DFT results

Y5RhPd4 (110) (P4/mmm), 4.9 Å thick layer by r²SCAN => E_vac − EF 3.0 eV
Nb2Mo2CN3 (110) (P2/m), 7.6 Å thick layer by r²SCAN => E_vac − EF 3.7 eV
PtAg2Cu3 (11-20) (R3m), 8.1 Å thick layer by HISS => E_vac − EF 4.3 eV
SrRhGe3 (100) (I4mm), 4.4 Å thick layer by PBEsol => E_vac − EF 3.9 eV
Zr3GeO (110) (Cmcm), 10.1 Å thick layer by vdW-DF2 => E_vac − EF 3.9 eV
LaCo4B4 (001) (P4_2/n), 7.5 Å thick layer by r²SCAN => E_vac − EF 3.7 eV
Y3IrAg2 (10-10) (P-3m1), 8.6 Å thick layer by vdW-DF3-opt2 => E_vac − EF 3.6 eV
Ca2Au3Al4Si2 (110) (Cmmm), 12.2 Å thick layer by r²SCAN => E_vac − EF 4.0 eV